PdNi (11-20) [P3m1], 6.6 Å film | DFT-r2SCAN | density of states within about 0.2 eV of the Fermi level 0.863 states/eV per atom | spin polarisation near the Fermi level -59.20 % | largest spin moment on one atom 0.987 μB
PdAuCuSn2 (11-20) [P3m1], 6.6 Å film | DFT-PBEsol (remark: doubtful) | density of states within about 0.2 eV of the Fermi level 0.489 states/eV per atom